We ran rev-vdW-DF2 on a CH overlayer on the Al/Cu-terminated θ-CuAl2(101) surface (supercell area of 1.41 nm²) (remark: not checked against measurements; the surface itself rearranges) and found that its average formation energy per adsorbate with respect to CH4 and H2 gases, 4.3 adsorbates/nm² is 1.58 eV and its average formation energy per adsorbate with respect to CH4 and H2 gases, 6.4 adsorbates/nm² is 1.58 eV.
When an adlayer of CHC on Al/Cu-terminated η2-CuAl(001) (axes b < c < a) (supercell area of 1.23 nm²) is calculated with RPBE//rev-vdW-DF2 (remark: not checked against measurements; the surface itself rearranges), the average formation energy per adsorbate with respect to CH4 and H2 gases, 4.1 adsorbates/nm² is 4.22 eV, the average formation energy per adsorbate with respect to CH4 and H2 gases, 5.7 adsorbates/nm² is 4.27 eV, the average formation energy per adsorbate with respect to CH4 and H2 gases, 8.1 adsorbates/nm² is 4.39 eV, the average formation energy per adsorbate with respect to CH4 and H2 gases, 9.7 adsorbates/nm² is 4.49 eV and the average formation energy per adsorbate with respect to CH4 and H2 gases, 10.6 adsorbates/nm² is 4.55 eV.